Compound; Symmetry; System; Method; Calculated minimum direct energy gap [eV]
tetragonal InAl₂P₂As; No. 119; -3.6% axial strain along [110] at fixed cross-section; HSE06; 2.425